{"compound": "ordered Cs0.5K0.5Cl", "space_group": "P4/mmm", "method": "GGA-PBE", "calculated band gap [eV]": 4.6}